Calculated properties

SnPbRb2IBr5 (space group Pmmm) | DFT-PBE (remark: doubtful: it includes the strain energy of another functional's geometry) | formation energy -1.25 eV per atom
Sn3ZrTe8 (space group R-3m) | DFT (r2SCAN) | formation energy -0.33 eV per atom
In5AlN6 (space group R3) | MACE-MPA-0 (machine-learned potential) | formation energy -0.20 eV per atom
Mg3GeO4 (space group Cm) | vdW-DF-cx (remark: doubtful: it includes the strain energy of another functional's geometry) | formation energy -2.46 eV per atom
GeBi2S2Te2 (space group I-4m2) | DFT (LDA) | formation energy -0.03 eV per atom
TiCoRuSi6 (space group Imm2) | DFT-PBEsol (remark: doubtful: it includes the strain energy of another functional's geometry) | formation energy -0.47 eV per atom
Al2GaInO6 (space group Cm) | PBE+D3 (remark: doubtful: it includes the strain energy of another functional's geometry) | formation energy -2.31 eV per atom
IrCoNiAl (space group F-43m) | WC | formation energy -0.28 eV per atom